r²SCAN with independent particles and HSE06's gap, at 589 nm predicts that ZrNb3O6 (R-3, no. 148) (gap: HSE06, wavelength: 589, thickness: 500) has a sub-direct-gap refractive index n(589 nm) of 3.06 and a double refraction at 589 nm (if that is longer than the direct-gap wavelength) of 0.080.

r²SCAN with independent particles and r²SCANh's gap, at 589 nm predicts that Na3Bi2(BO3)3 (P2_1/c, no. 14) (gap: own, wavelength: 589, thickness: 500) has a sub-direct-gap refractive index n(589 nm) of 1.89 and a double refraction at 589 nm (if that is longer than the direct-gap wavelength) of 0.149.

r²SCAN with independent particles and HSE06's gap, at 589 nm predicts that CaHf(BO3)2 (R-3, no. 148) (gap: HSE06, wavelength: 589, thickness: 500) has a sub-direct-gap refractive index n(589 nm) of 1.77 and a double refraction at 589 nm (if that is longer than the direct-gap wavelength) of 0.069.

r²SCAN with independent particles and r²SCANh's gap, at 589 nm gives SrCa3La2Bi2O12 (P1, no. 1) (gap: own, wavelength: 589, thickness: 500) a sub-direct-gap refractive index n(589 nm) of 2.052 and a double refraction at 589 nm (if that is longer than the direct-gap wavelength) of 0.034.

r²SCAN with independent particles and HSE06's gap, at 589 nm predicts that LaBN2 (P-1, no. 2) (gap: HSE06, wavelength: 589, thickness: 500) has a sub-direct-gap refractive index n(589 nm) of 2.51 and a double refraction at 589 nm (if that is longer than the direct-gap wavelength) of 0.179.

r²SCAN with independent particles and HSE06's gap, at 589 nm predicts that SrAuO2 (C2/m, no. 12) (gap: HSE06, wavelength: 589, thickness: 500) has a sub-direct-gap refractive index n(589 nm) of 2.44 and a double refraction at 589 nm (if that is longer than the direct-gap wavelength) of 0.454.

r²SCAN with independent particles and HSE06's gap, at 589 nm gives AsIO5 (Cc, no. 9) (gap: HSE06, wavelength: 589, thickness: 500) a sub-direct-gap refractive index n(589 nm) of 2.02 and a double refraction at 589 nm (if that is longer than the direct-gap wavelength) of 0.172.

r²SCAN with independent particles and r²SCANh's gap, at 589 nm predicts that Cs2Ti5O11 (C2/m) (gap: own, wavelength: 589, thickness: 500) has a sub-direct-gap refractive index n(589 nm) of 2.05 and a double refraction at 589 nm (if that is longer than the direct-gap wavelength) of 0.131.

r²SCAN with independent particles and r²SCANh's gap, at 589 nm gives Tb4O4S3 (Amm2, no. 38) (gap: own, wavelength: 589, thickness: 500) (remark: 4f levels left out) a sub-direct-gap refractive index n(589 nm) of 2.418 and a double refraction at 589 nm (if that is longer than the direct-gap wavelength) of 0.603.

r²SCAN with independent particles and HSE06's gap, at 589 nm gives Cs2IrOCl5 (Cmcm, no. 63) (gap: HSE06, wavelength: 589, thickness: 500) a sub-direct-gap refractive index n(589 nm) of 1.91 and a double refraction at 589 nm (if that is longer than the direct-gap wavelength) of 0.093.

r²SCAN with independent particles and HSE06's gap, at 589 nm gives ScGaN2 (Pmc21) (gap: HSE06, wavelength: 589, thickness: 500) a sub-direct-gap refractive index n(589 nm) of 2.44 and a double refraction at 589 nm (if that is longer than the direct-gap wavelength) of 0.035.

r²SCAN with independent particles and HSE06's gap, at 589 nm gives Cs3AlO3 (P2_1/c, no. 14) (gap: HSE06, wavelength: 589, thickness: 500) a sub-direct-gap refractive index n(589 nm) of 1.789 and a double refraction at 589 nm (if that is longer than the direct-gap wavelength) of 0.037.

r²SCAN with independent particles and HSE06's gap, at 589 nm gives TiSnO4 (Cmmm, no. 65) (gap: HSE06, wavelength: 589, thickness: 500) a sub-direct-gap refractive index n(589 nm) of 2.222 and a double refraction at 589 nm (if that is longer than the direct-gap wavelength) of 0.209.